DFT results

r²SCAN+rVV10 gives the band of the rock of CH3 bonded to Si (the highest in wavenumber of 3 such; 3 modes per cell) at the reacting site before the step O-SiMe3* + ZnEt2 → O-ZnEt* + SiMe3Et (earlier: SiMe3(NMe2) binds at O-H and loses NMe2 as HNMe2) on α-cristobalite SiO$_2$(101) surface with 4.9 single silanol groups per nm² (1.6 nm² cell) (remark: such values missed their lab check in r2SCAN+rVV10) a harmonic wavenumber of the band's lowest mode of 852 cm-1, a harmonic wavenumber of the band's highest mode of 876 cm-1, a harmonic wavenumber (as seen by a field normal to the surface) of 875 cm-1 and a harmonic wavenumber (as seen by a field parallel to the surface) of 855 cm-1.